Simulation summary

DFT-HSE06 predicts that Ca3GeO5 (space group P-43m, no. 215) ((001) in-plane biaxial strain of -1.5%) (remark: doubtful) has a directional harmonic mean hole mass ⟨1/mh*⟩⁻¹ of 2.228 m_0.